Calculated properties

| Crystal | System | Theory | Remark | Result |
|---|---|---|---|---|
| amorphous ternary oxide containing indium and gallium in a mole ratio of 1 to 2 | In atom (neighbours O at 2.08, 2.17, 2.18, 2.25, 2.27 and 2.36 Å; nearest metal Ga at 3.17 Å), quenched structure 1, no defects | LAK ΔSCF on r2SCAN geometries | not checked against measurements; a learned potential made the glass | core-level In 3d binding-energy shift (relative to its element's mean in the defect-free film) 0.31 eV |
| low-density a-InGaZnO4 (ρ = 4.75 g/cm³) | In atom (with a share of the trapped electrons; neighbours O at 2.14, 2.16, 2.18, 2.33 and 2.41 Å; nearest metal In at 2.97 Å; 2.78 Å from the defect) at interstitial H (charge -1; as a hydroxyl; nearest metals Zn at 2.5 Å, In at 2.8 Å, Ga at 2.9 Å, In at 2.9 Å and Ga at 3.5 Å) | LAK ΔSCF on r2SCAN geometries | not checked against measurements; a learned potential made the glass; it may ionize in a larger cell; metals trap two of the electrons, and in HSE06 such forms are almost never as stable as charge +1; includes a lasting rearrangement of the glass; without the cell's charged background, about 0.2 eV higher per unit of positive charge | core-level In 3d binding-energy shift (relative to its element's mean in the defect-free film) -0.46 eV |
| amorphous oxide with a metal composition of In:Ga:Zn = 3:1:1 | In atom (neighbours O at 2.13, 2.16, 2.20, 2.26 and 2.57 Å; H at 1.79 Å; nearest metal Ga at 3.01 Å; 1.79 Å from the defect) at interstitial H (charge -1; as H on metal; nearest metals In at 1.8 Å, Ga at 1.8 Å, In at 3.1 Å, Ga at 3.1 Å and In at 3.4 Å) | LAK ΔSCF on r2SCAN geometries | not checked against measurements; a learned potential made the glass; usually not the lowest form at this charge; without the cell's charged background, about 0.2 eV higher per unit of positive charge | core-level In 3d binding-energy shift (relative to its element's mean in the defect-free film) -0.26 eV |
| amorphous ternary oxide containing indium and gallium in a mole ratio of 1 to 5 | In atom (with a share of the trapped electrons; neighbours O at 2.09, 2.12 and 2.19 Å; nearest metal Ga at 2.48 Å; 2.64 Å from the defect) at interstitial H (charge -1; as a hydroxyl; nearest metals Ga at 2.3 Å, Ga at 2.4 Å, In at 2.6 Å, Ga at 2.8 Å and Ga at 3.0 Å) | LAK ΔSCF on r2SCAN geometries | not checked against measurements; a learned potential made the glass; metals trap two of the electrons, and in HSE06 such forms are almost never as stable as charge +1; without the cell's charged background, about 0.2 eV higher per unit of positive charge | core-level In 3d binding-energy shift (relative to its element's mean in the defect-free film) -0.27 eV |
| amorphous HfO2 on amorphous In3GaZn2O8 | In atom (bonded to 5 O at 2.06 to 2.20 Å; 2.6 Å from the defect's centre; 3.2 Å into the amorphous In3GaZn2O8 from the interface) at N on O's site with added H (charge +3; spin moment 1 μB; 1.8 Å into the amorphous In3GaZn2O8 from the interface) in a stack | HSE06 ΔSCF | atoms' shifts narrowly missed their lab check; one small model of the interface; the mean of any spin-split line; includes a wider rearrangement of the stack; atoms move off their sites; a lower structure may be missing | core-level In 3d binding-energy shift (relative to the same atom without the defect) 0.78 eV |
| a-In2O3 | nearest metal to an H on metal at interstitial H (charge -1) | LAK ΔSCF on r2SCAN geometries | not checked against measurements; a learned potential made the glass; without the cell's charged background, about 0.2 eV higher per unit of positive charge; some sites include a lasting rearrangement of the glass; most sites probably have a lower form | core-level In 3d binding-energy shift (relative to its element's mean in the defect-free film, mean over 16 sites where that is In) -0.21 eV; core-level In 3d binding-energy shift (relative to its element's mean in the defect-free film, lowest of 16 sites where that is In) -0.57 eV; core-level In 3d binding-energy shift (relative to its element's mean in the defect-free film, highest of 16 sites where that is In) 0.20 eV; core-level In 3d binding-energy shift (relative to its element's mean in the defect-free film, mean over the 4 sites where it's bonded to 4 O and 1 H) -0.04 eV; core-level In 3d binding-energy shift (relative to its element's mean in the defect-free film, mean over the 11 sites where it's bonded to 5 O and 1 H) -0.29 eV |
| amorphous oxide with a metal composition of In:Ga:Zn = 2:1:2 | In atom (neighbours O at 2.06, 2.08, 2.13, 2.20 and 2.28 Å; nearest metal Zn at 3.10 Å; 2.53 Å from the defect) at interstitial H (charge +1; as a hydroxyl; nearest metals In at 2.5 Å, Zn at 2.7 Å, In at 2.8 Å, Ga at 2.9 Å and In at 3.1 Å) | LAK ΔSCF on r2SCAN geometries | not checked against measurements; a learned potential made the glass; without the cell's charged background, about 0.2 eV higher per unit of positive charge | core-level In 3d binding-energy shift (relative to its element's mean in the defect-free film) 0.40 eV |
| amorphous ternary oxide containing indium and zinc in a mole ratio of 1 to 1 | In atom (neighbours O at 2.01, 2.08, 2.27 and 2.28 Å; H at 1.87 Å; nearest metal Zn at 2.99 Å; 1.87 Å from the defect) at an O vacancy holding one H (charge +1; as H on metal; the missing O was bonded to 4 In; nearest metals In at 2.1 Å, In at 2.2 Å, In at 2.2 Å, In at 2.4 Å and Zn at 3.5 Å) | HSE06 ΔSCF on r2SCAN geometries | not checked against measurements; a learned potential made the glass; without the cell's charged background, about 0.2 eV higher per unit of positive charge | core-level In 3d binding-energy shift (relative to its element's mean in the defect-free film) 0.19 eV |
| amorphous ternary oxide containing indium and zinc in a mole ratio of 5 to 1 | In atom (neighbours O at 2.14, 2.16, 2.17, 2.25, 2.25 and 2.29 Å; nearest metal In at 3.08 Å; 2.72 Å from the defect) at interstitial H (charge +1; as a hydroxyl; nearest metals In at 2.6 Å, In at 2.7 Å, In at 2.7 Å, In at 2.8 Å and In at 3.0 Å) | LAK ΔSCF on r2SCAN geometries | not checked against measurements; a learned potential made the glass; without the cell's charged background, about 0.2 eV higher per unit of positive charge | core-level In 3d binding-energy shift (relative to its element's mean in the defect-free film) 0.37 eV |
| amorphous oxide with a metal composition of In:Ga:Zn = 10:1:1 | In atom (with a share of the trapped electrons; neighbours O at 2.06, 2.14 and 2.19 Å; nearest metal In at 3.07 Å; 3.76 Å from the defect) at interstitial H (charge -1; as a hydroxyl; nearest metals In at 2.6 Å, In at 2.7 Å, In at 2.7 Å, In at 2.8 Å and In at 2.9 Å) | HSE06 ΔSCF on r2SCAN geometries | not checked against measurements; a learned potential made the glass; it may ionize in a larger cell; metals trap two of the electrons, and in HSE06 such forms are almost never as stable as charge +1; without the cell's charged background, about 0.2 eV higher per unit of positive charge | core-level In 3d binding-energy shift (relative to its element's mean in the defect-free film) -0.34 eV |
| amorphous In-Ga-Zn oxide (In:Ga:Zn = 1:1:2) | In atom (with a share of the trapped electrons; neighbours O at 2.13, 2.17 and 2.24 Å; nearest metal Zn at 2.61 Å; 1.51 Å from the defect) at an O vacancy (charge 0; the missing O was bonded to 1 In, 1 Ga and 2 Zn; nearest metals In at 1.5 Å, Zn at 2.2 Å, Zn at 2.3 Å, Ga at 2.7 Å and Zn at 3.5 Å) | r2SCAN ΔSCF | not checked against measurements; a learned potential made the glass | core-level In 3d binding-energy shift (relative to its element's mean in the defect-free film) -0.16 eV |
| amorphous oxide with a metal composition of In:Ga:Zn = 1:2:1 | In atom (neighbours O at 2.14, 2.27, 2.28, 2.33 and 2.33 Å; H at 1.79 and 2.40 Å; nearest metal Ga at 3.05 Å; 1.79 Å from the defect) at an O vacancy holding two H (charge 0; as two H on metals; the missing O was bonded to 1 In, 2 Ga and 1 Zn; nearest metals Zn at 1.9 Å, Ga at 2.0 Å, In at 2.2 Å, Ga at 3.0 Å and Ga at 3.2 Å) | HSE06 ΔSCF on r2SCAN geometries | not checked against measurements; a learned potential made the glass; includes a lasting rearrangement of the glass | core-level In 3d binding-energy shift (relative to its element's mean in the defect-free film) -0.20 eV |
| amorphous In-Ga-Zn oxide (In:Ga:Zn = 3:1:2) | In atom (with a share of the trapped electrons; neighbours O at 2.18, 2.18, 2.25, 2.38 and 2.52 Å; nearest metal Zn at 3.23 Å; 5.09 Å from the defect) at interstitial H (charge -1; as a hydroxyl; nearest metals Ga at 2.5 Å, In at 2.8 Å, Zn at 2.8 Å, Zn at 3.2 Å and Ga at 3.3 Å) | HSE06 ΔSCF on r2SCAN geometries | not checked against measurements; a learned potential made the glass; it may ionize in a larger cell; metals trap two of the electrons, and in HSE06 such forms are almost never as stable as charge +1; without the cell's charged background, about 0.2 eV higher per unit of positive charge | core-level In 3d binding-energy shift (relative to its element's mean in the defect-free film) -0.75 eV |
| CuAu-I ordered In0.5Ga0.5As | arsenic–gallium divacancy (v_{As}–v_{Ga}), In and Ga in alternate (001) planes (the real alloy is mostly random), charge -2, atom: In with 3 As at 2.69 to 2.76 Å and 1 In at 3.02 Å, 2.1 Å from the defect | r2SCAN ΔSCF | such values missed their lab check, which had only other elements; one k-point can split like atoms by about 0.3 eV | core-level In 3d binding-energy shift (relative to the perfect crystal) -0.41 eV; initial-state part of the In 3d shift (relative to the perfect crystal) -0.31 eV; final-state (screening) part of the In 3d shift (relative to the perfect crystal) -0.10 eV |
| amorphous oxide with a metal composition of In:Ga:Zn = 2:1:1 | In atom (neighbours O at 2.05, 2.08, 2.16, 2.22 and 2.25 Å; nearest metal Zn at 3.02 Å; 2.57 Å from the defect) at interstitial H (charge +1; as a hydroxyl; nearest metals In at 2.6 Å, Ga at 2.6 Å, In at 2.6 Å, Ga at 2.6 Å and In at 2.9 Å) | LAK ΔSCF on r2SCAN geometries | not checked against measurements; a learned potential made the glass; includes a lasting rearrangement of the glass; without the cell's charged background, about 0.2 eV higher per unit of positive charge | core-level In 3d binding-energy shift (relative to its element's mean in the defect-free film) -0.02 eV |
| amorphous oxide with a metal composition of In:Ga:Zn = 4:2:3 | In atom (neighbours O at 2.13, 2.14, 2.15, 2.24, 2.25 and 2.41 Å; nearest metal Ga at 3.04 Å), quenched structure 6, no defects | LAK ΔSCF on r2SCAN geometries | not checked against measurements; a learned potential made the glass | core-level In 3d binding-energy shift (relative to its element's mean in the defect-free film) 0.34 eV |
| amorphous ternary oxide containing indium and gallium in a mole ratio of 1 to 1 | In atom (with a share of the trapped electrons; neighbours O at 2.06, 2.11 and 2.17 Å; nearest metal In at 2.70 Å; 5.11 Å from the defect) at interstitial H (charge -1; as a hydroxyl; nearest metals In at 2.6 Å, In at 2.7 Å, Ga at 2.8 Å, In at 2.8 Å and In at 3.0 Å) | r2SCAN ΔSCF | not checked against measurements; a learned potential made the glass; the structure isn't a minimum in HSE06; metals trap two of the electrons, and in HSE06 such forms are almost never as stable as charge +1; includes a lasting rearrangement of the glass; without the cell's charged background, about 0.2 eV higher per unit of positive charge | core-level In 3d binding-energy shift (relative to its element's mean in the defect-free film) -0.98 eV |
| amorphous oxide with a metal composition of In:Ga:Zn = 2:2:1 | In atom (with a share of the trapped electrons; neighbours O at 2.17, 2.18, 2.20 and 2.25 Å; nearest metal Ga at 2.64 Å; 2.79 Å from the defect) at interstitial H (charge -1; as a hydroxyl; nearest metals Ga at 2.7 Å, In at 2.7 Å, In at 2.8 Å, In at 2.9 Å and In at 3.1 Å) | r2SCAN ΔSCF | not checked against measurements; a learned potential made the glass; metals trap two of the electrons, and in HSE06 such forms are almost never as stable as charge +1; without the cell's charged background, about 0.2 eV higher per unit of positive charge | core-level In 3d binding-energy shift (relative to its element's mean in the defect-free film) -0.53 eV |
| amorphous ternary oxide containing indium and gallium in a mole ratio of 3 to 1 | In atom (with a share of the trapped electrons; neighbours O at 2.08, 2.11, 2.29 and 2.32 Å; nearest metal In at 2.84 Å; 2.73 Å from the defect) at interstitial H (charge -1; as a hydroxyl; nearest metals In at 2.6 Å, In at 2.6 Å, In at 2.7 Å, Ga at 2.8 Å and Ga at 2.9 Å) | r2SCAN ΔSCF | not checked against measurements; a learned potential made the glass; it may ionize in a larger cell; metals trap two of the electrons, and in HSE06 such forms are almost never as stable as charge +1; without the cell's charged background, about 0.2 eV higher per unit of positive charge | core-level In 3d binding-energy shift (relative to its element's mean in the defect-free film) -0.04 eV |
| ZB InP | indium vacancy defect (v_{In}), charge -3, atom: In with 4 P at 2.52 to 2.60 Å, 4.0 Å from the defect | PBEsol ΔSCF on r2SCAN geometries | such values missed their lab check, which had only other elements; one k-point can split like atoms by about 0.3 eV | core-level In 3d binding-energy shift (relative to the perfect crystal) -0.81 eV |
| amorphous oxide with a metal composition of In:Ga:Zn = 4:1:1 | In atom (neighbours O at 2.13, 2.14, 2.16 and 2.17 Å; H at 1.84 Å; nearest metal In at 3.17 Å; 1.84 Å from the defect) at an O vacancy holding two H (charge 0; as two H on metals; the missing O was bonded to 4 In; nearest metals In at 2.2 Å, In at 2.2 Å, In at 2.2 Å, In at 2.3 Å and In at 3.7 Å) | LAK ΔSCF on r2SCAN geometries | not checked against measurements; a learned potential made the glass; includes a lasting rearrangement of the glass | core-level In 3d binding-energy shift (relative to its element's mean in the defect-free film) 0.35 eV |
| amorphous oxide with a metal composition of In:Ga:Zn = 5:1:6 | random atom, free of defects | HSE06 ΔSCF on r2SCAN geometries | not checked against measurements; a learned potential made the glass | core-level In 3d binding-energy shift (relative to its element's mean in the defect-free film, mean over 8 sites) -0.04 eV; core-level In 3d binding-energy shift (relative to its element's mean in the defect-free film, lowest of 8 sites) -0.38 eV; core-level In 3d binding-energy shift (relative to its element's mean in the defect-free film, highest of 8 sites) 0.18 eV; scatter (1σ) of the core-level In 3d binding-energy shift (over 8 sites) 0.19 eV; core-level In 3d binding-energy shift (relative to its element's mean in the defect-free film, mean over the 4 sites where it's bonded to 5 O) -0.02 eV; core-level In 3d binding-energy shift (relative to its element's mean in the defect-free film, mean over the 4 sites where it's bonded to 6 O) -0.07 eV |
| amorphous In-Zn oxide (In:Zn = 1:2) | In atom (neighbours O at 2.07, 2.14, 2.16, 2.17 and 2.22 Å; nearest metal Zn at 2.86 Å; 2.66 Å from the defect) at interstitial H (charge +1; as a hydroxyl; nearest metals Zn at 2.4 Å, Zn at 2.6 Å, Zn at 2.6 Å, In at 2.7 Å and In at 2.8 Å) | HSE06 ΔSCF on r2SCAN geometries | not checked against measurements; a learned potential made the glass; without the cell's charged background, about 0.2 eV higher per unit of positive charge | core-level In 3d binding-energy shift (relative to its element's mean in the defect-free film) 0.48 eV |
| amorphous oxide with a metal composition of In:Ga:Zn = 2:1:3 | metal with a share of the trapped electrons at an O vacancy (charge 0) | HSE06 ΔSCF on r2SCAN geometries | not checked against measurements; a learned potential made the glass; some sites may ionize in a larger cell; some sites include a lasting rearrangement of the glass | core-level In 3d binding-energy shift (relative to its element's mean in the defect-free film, mean over 8 sites where that is In) -0.55 eV; core-level In 3d binding-energy shift (relative to its element's mean in the defect-free film, lowest of 8 sites where that is In) -0.85 eV; core-level In 3d binding-energy shift (relative to its element's mean in the defect-free film, highest of 8 sites where that is In) 0.01 eV; scatter (1σ) of the core-level In 3d binding-energy shift (over 8 sites where that is In) 0.28 eV; core-level In 3d binding-energy shift (relative to its element's mean in the defect-free film, mean over the 3 sites where it's bonded to 3 O) -0.44 eV; core-level In 3d binding-energy shift (relative to its element's mean in the defect-free film, mean over the 3 sites where it's bonded to 5 O) -0.68 eV |
| amorphous In-Ga-Zn oxide (In:Ga:Zn = 5:1:3) | In atom (with a share of the trapped electrons; neighbours O at 2.08, 2.10 and 2.20 Å; nearest metal Zn at 2.64 Å; 3.13 Å from the defect) at interstitial H (charge -1; as a hydroxyl; nearest metals Ga at 2.4 Å, Ga at 2.5 Å, In at 2.6 Å, Zn at 3.0 Å and In at 3.1 Å) | LAK ΔSCF on r2SCAN geometries | not checked against measurements; a learned potential made the glass; it may ionize in a larger cell; metals trap two of the electrons, and in HSE06 such forms are almost never as stable as charge +1; includes a lasting rearrangement of the glass; without the cell's charged background, about 0.2 eV higher per unit of positive charge | core-level In 3d binding-energy shift (relative to its element's mean in the defect-free film) -0.73 eV |